Calculated properties

Formula & Space group & Case & Theory & Remark & Result \\
\hline
ordered Hf0.5Zr0.5O2 & No. 7 & complex formed by F replacing O and W replacing Hf (F_O–W_Hf), polar orthorhombic phase, Hf and Zr in alternate (001) planes, charge +1, spin 1, on the O site with 2 Hf and 1 Zr at a mean 2.11 Å, about C1 symmetry, nucleus: F with 1 W at 2.14 Å, 1 Hf at 2.29 Å and 1 Zr at 2.31 Å, part of the defect, 2.14 Å from the atom with the most spin & r²SCAN on HSE06 geometries & in a test radical the isotropic part was over 25% off the all-electron value & Fermi contact hyperfine constant for ¹⁹F 27.7 MHz; ¹⁹F dipolar hyperfine coupling T (A∥ = A_iso + 2T) -9.69 MHz \\
4H-SiC & - & complex formed by Mg replacing Si and an interstitial F atom (Mg_Si–F_i), 4H polytype, charge 0, spin 1/2, on the quasi-cubic site of Si, about Cs symmetry, nucleus: F with 1 C at 1.44 Å and 1 Mg at 1.79 Å, part of the defect, 2.38 Å from the atom with the most spin & DD-PBE0 on HSE06 geometries & - & Fermi contact hyperfine constant for ¹⁹F 172 MHz; ¹⁹F dipolar hyperfine coupling T (A∥ = A_iso + 2T) 28.1 MHz; integrated spin magnetization in the atom's Voronoi volume 0.022 electrons \\
Si2N2O & Cmc21 & Al on Si's site next to F on O's site, charge -1, spin 1/2, about C1 symmetry, nucleus: F with 1 Al at 1.84 Å and 1 Si at 1.93 Å, part of the defect, 1.93 Å from the atom with the most spin & HSE06 & this charge is never the stable one; in a test radical the isotropic part was over 25% off the all-electron value & Fermi contact hyperfine constant for ¹⁹F 923 MHz; ¹⁹F dipolar hyperfine coupling T (A∥ = A_iso + 2T) 242 MHz \\
rutile TiO2 & P42/mnm & F on O's site next to Mg on Ti's site, charge 0, spin 1/2, about C1 symmetry, nucleus: F with 1 Mg at 2.01 Å and 2 Ti at 2.09 to 2.11 Å, part of the defect, 2.6 Å from the atom with the most spin & DD-PBE0 on HSE06 geometries & this charge is never the stable one & Fermi contact hyperfine constant for ¹⁹F -8.89 MHz; ¹⁹F dipolar hyperfine coupling T (A∥ = A_iso + 2T) -1.82 MHz; integrated spin magnetization in the atom's Voronoi volume -0.001 electrons \\
α-quartz GeO2 & No. 152 & complex formed by F replacing O and F replacing O (F_O–F_O), charge +1, spin 1/2, about C1 symmetry, nucleus: F with 1 Ge at 1.72 Å, part of the defect, 3.2 Å from the atom with the most spin & DD-PBE0 on HSE06 geometries & this charge is never the stable one & Fermi contact hyperfine constant for ¹⁹F 3.66 MHz; ¹⁹F dipolar hyperfine coupling T (A∥ = A_iso + 2T) 1.55 MHz; integrated spin magnetization in the atom's Voronoi volume 0.000 electrons \\
c-In2O3 & - & complex formed by Mo replacing In and an interstitial F atom (Mo_In–F_i), charge 0, spin 1, on the In site with 6 O at a mean 2.19 Å, about C1 symmetry, nucleus: F with 1 Mo at 2.07 Å, 2 In at 2.23 to 2.31 Å and 2 O at 2.33 to 2.37 Å, part of the defect, 2.07 Å from the atom with the most spin & r²SCAN on HSE06 geometries & in a test radical the isotropic part was over 25% off the all-electron value & Fermi contact hyperfine constant for ¹⁹F 14.5 MHz; ¹⁹F dipolar hyperfine coupling T (A∥ = A_iso + 2T) 12.1 MHz \\
m-ZrO2 & - & complex formed by F replacing O and Mg replacing Zr (F_O–Mg_Zr), charge 0, spin 1/2, on the O site with 3 Zr at a mean 2.09 Å, about C1 symmetry, nucleus: F with 1 Mg at 2.06 Å and 2 Zr at 2.16 to 2.26 Å, part of the defect, 2.74 Å from the atom with the most spin & r²SCAN on HSE06 geometries & this charge is never the stable one; in a test radical the isotropic part was over 25% off the all-electron value & Fermi contact hyperfine constant for ¹⁹F 2.95 MHz; ¹⁹F dipolar hyperfine coupling T (A∥ = A_iso + 2T) 6.80 MHz \\
baddeleyite-type HfO2 & - & complex formed by F replacing O and Nb replacing Hf (F_O–Nb_Hf), charge +1, spin 1/2, on the O site with 3 Hf at a mean 2.08 Å, about C1 symmetry, nucleus: F with 2 Hf at 2.13 to 2.25 Å and 1 Nb at 2.22 Å, part of the defect, 2.22 Å from the atom with the most spin & HSE06 & in a test radical the isotropic part was over 25% off the all-electron value & Fermi contact hyperfine constant for ¹⁹F 5.91 MHz; ¹⁹F dipolar hyperfine coupling T (A∥ = A_iso + 2T) 22.7 MHz \\
cubic Y2O3 & No. 206 & complex formed by Ca replacing Y and F replacing O (Ca_Y–F_O), charge +1, spin 1/2, on the Y site with 6 O at a mean 2.28 Å, about C1 symmetry, nucleus: F with 3 Y at 2.34 to 2.47 Å and 1 Ca at 2.43 Å, part of the defect, 3.65 Å from the atom with the most spin & DD-PBE0 on HSE06 geometries & - & Fermi contact hyperfine constant for ¹⁹F -0.52 MHz; ¹⁹F dipolar hyperfine coupling T (A∥ = A_iso + 2T) 1.14 MHz; integrated spin magnetization in the atom's Voronoi volume 0.000 electrons \\
beta-Ga2O3 & C2/m & Ca on Ga's site next to F on O's site, charge +1, spin 1/2, on the O site with 3 Ga at a mean 1.91 Å and the Ga site with 6 O at a mean 2.00 Å, about C1 symmetry, nucleus: F with 2 Ga at 1.90 to 2.18 Å and 1 Ca at 2.24 Å, part of the defect, 3.58 Å from the atom with the most spin & r²SCAN on HSE06 geometries & in a test radical the isotropic part was over 25% off the all-electron value & Fermi contact hyperfine constant for ¹⁹F -0.46 MHz; ¹⁹F dipolar hyperfine coupling T (A∥ = A_iso + 2T) 0.98 MHz \\